Computed values

Ca₄GeS₅, thin film exposing the (100) face, around 9 Å in thickness, indices relative to the ordered structure's axes, outermost Ca exchanged for Zn
functional: AM05
calculated band-gap energy: 2.2 eV

LaPtPdGa2 (P4/nmm), (100) surface, 8.6 Å film
functional: HSE12s
calculated band-gap energy: 0.0 eV

CsAlTe2 (I4/mcm), (101) surface, 13.9 Å film
functional: LDA
calculated band-gap energy: 2.2 eV

Bi₃In₂Ca₂ (C2/m), (110)-oriented surface, film 8.7 angstroms in thickness
functional: GGA-PBEsol
calculated band-gap energy: 0.0 eV

Mo₂WTaC₄ (P3m1), (112̄0)-oriented surface, film 7.3 angstroms in thickness
functional: r²SCAN+SOC
calculated band-gap energy: 0.0 eV

Zn₂Hg₂CdTe₅ (C2), (100)-oriented surface, film 5.0 angstroms in thickness
functional: GGA-PBEsol
calculated band-gap energy: 1.8 eV

Ni₂Co₃Fe (C2/m), (110)-oriented surface, film 9.6 angstroms in thickness
functional: PBEsol+DMFT
calculated band-gap energy: 0.0 eV

HgCsBrI₂ (P2₁/m)
functional: r²SCAN
calculated band-gap energy: 2.5 eV

Sr4ZnCdGe4O2S12 (P-4)
functional: DD-PBE0
calculated band-gap energy: 4.2 eV

Al₄GaAsSb₄ (R3m), (112̄0)-oriented surface, film 4.3 angstroms in thickness
functional: HSE
calculated band-gap energy: 2.1 eV

CuMoTi₂ (P4/mmm), (110)-oriented surface, film 6.7 angstroms in thickness
functional: r²SCAN
calculated band-gap energy: 0.0 eV

PbSnS3 (Pnma), (010) surface, 7.8 Å film
functional: HSE
calculated band-gap energy: 3.1 eV
experimental value: bulk PbSnS3 (orthorhombic, Pnma): band gap = 1.05 eV